## amorphous HfO$_{2}$ with 6.7×10¹⁴ OH/cm², reaction C3H4F3S* + H* → CF3C2H4SH at a full inhibitor layer of CF3C2H4SH (bound by CF3C2H4SH + OH* → C3H4SF3* + H2O; 3.3 per nm²), 1.19 nm² cell
transition-state theory on rev-vdW-DF2//r²SCAN+rVV10 results
remark: r2SCAN+rVV10 missed its lab check on layers' densities and losses; one patch of a glass that a learned potential made
Arrhenius desorption energy E$_{des}$ of the gaseous product, T = 250 °C: 1.21 eV
log10 of the desorption rate constant of the gaseous product in s⁻¹ at 250 °C: 6.7

## methylated amorphous SiO2 (a model of SiOCH), with 2.8 Si-CH3 and 1.4 OH per nm², reaction O-H* + Ru(acac)2(CO)2 → O-Ru(acac)(CO)2* + Hacac (Ru(acac)2(CO)2 = bis(acetylacetonato)dicarbonylruthenium) at a full inhibitor layer of acetic acid (bound by AcOH + OH* → C2H3O2* + H2O; 0.7 per nm²), 1.45 nm² cell, gas at 10 Pa
transition-state theory on ωB97M-V//r²SCAN+rVV10 results
remark: not checked against measurements; one patch of a glass that a learned potential made; the slab may have a lower form; with estimated vibrations
Arrhenius desorption energy E$_{des}$ of the gaseous product, T = 250 °C: 0.94 eV
log10 of the desorption rate constant of the gaseous product in s⁻¹ at 250 °C: 9.8

## amorphous Al$_{2}$O$_{3}$ with 7.2×10¹⁴ OH/cm², reaction O-H* + MoO2(acac)2 → O-MoO2(acac)* + Hacac (MoO2(acac)2 = bis(acetylacetonato)dioxomolybdenum) at a full inhibitor layer of bis(dimethylamino)dimethylsilane (bound by SiMe2(NMe2)2 + H* → SiC4H12N* + C2H7N; 1.8 per nm²), less one molecule per cell,, 1.11 nm² cell, gas at 10 Pa
transition-state theory on r²SCAN+rVV10 results
remark: not checked against measurements; one patch of a glass that a learned potential made; the slab has a lower form; with estimated vibrations
Arrhenius desorption energy E$_{des}$ of the gaseous product, T = 250 °C: 0.79 eV
log10 of the attempt frequency for desorption of the volatile product in s⁻¹ at 250 °C: 17.9
log10 of the desorption rate constant of the gaseous product in s⁻¹ at 250 °C: 10.3

## a-Si$_{3}$N$_{4}$ with 4.3 NH$_{2}$/nm² and 4.3 NH/nm², reaction N-H* + Mn(EtCp)2 → N-Mn(EtCp)* + EtCpH (Mn(EtCp)2 = bis(ethylcyclopentadienyl)manganese), 1.16 nm² cell, gas at 10 Pa
transition-state theory on optB88-vdW//r²SCAN+rVV10 results
remark: not checked against measurements; includes a change of spin, on which the methods differ by about 1 eV; its edge-sharing tetrahedra may be unusually reactive; one patch of a glass that a learned potential made; the slab has a lower form
Arrhenius desorption energy E$_{des}$ of the gaseous product, T = 250 °C: 0.83 eV

## TiN(111), with a full layer of F in the places of the next N, reaction F* + Hf(NEtMe)4 → NEtMe* + HfF(NEtMe)3 (Hf(NEtMe)4 = tetrakis(ethylmethylamido)hafnium), 0.93 nm² cell, gas at 10 Pa
transition-state theory on rev-vdW-DF2//r²SCAN+rVV10 results
remark: not checked against measurements
Arrhenius desorption energy E$_{des}$ of the gaseous product, T = 250 °C: 0.54 eV
log10 of the desorption rate constant of the gaseous product in s⁻¹ at 250 °C: 13.0

## wurtzite CoO(0001) with 5.7 bridging OH per nm² (a model of cobalt's native oxide), carrying the product of Ru(tmm)(CO)3 → C7H5O3Ru* + H* (by C-H scission, and then H2O leaves to the gas, taking the surface's OH with it), reaction Ru(CO)3(C4H5)* + H2 → Ru(CO)2(C4H5)(H2)* + CO, 1.40 nm² cell, gas at 10 Pa
transition-state theory on r²SCAN+rVV10 results
remark: not checked against measurements; the precursor's own reaction is doubtful
Arrhenius desorption energy E$_{des}$ of the gaseous product, T = 250 °C: 0.41 eV
log10 of the attempt frequency for desorption of the volatile product in s⁻¹ at 250 °C: 15.9
log10 of the desorption rate constant of the gaseous product in s⁻¹ at 250 °C: 12.0

## amorphous WO3 with 4.1 OH per nm² (a model of tungsten's native oxide), carrying the product of O-H* + Ru(cymene)(chd) → O-Ru(chd)(cymene·H)*, reaction Ru(chd)(cymene·H)* + H2 → RuH(chd)* + cymene·H2 (with further changes of bonds), 1.46 nm² cell, gas at 10 Pa
transition-state theory on r²SCAN+rVV10 results
remark: not checked against measurements; one patch of a glass that a learned potential made; other bonds change too
Arrhenius desorption energy E$_{des}$ of the gaseous product, T = 250 °C: 1.53 eV
log10 of the attempt frequency for desorption of the volatile product in s⁻¹ at 250 °C: 19.6
log10 of the desorption rate constant of the gaseous product in s⁻¹ at 250 °C: 4.9